First-principles data

CuAu-ordered GaAlAs2, ruthenium at an interstitial site, alloy with an ordered atomic arrangement | HSE06 hybrid DFT (remark: a lower state may be missing; this method missed its lab check on levels) | emission width at 300 K (electron capture at charge +1) 0.25 eV
ZrF4(AsH3)⁻(g) → ZrF4⁻(g) + AsH3(g) | ωB97M-V//ωB97X-D3(BJ) (remark: not checked against measurements) | dissociation energy at 0 K 0.06 eV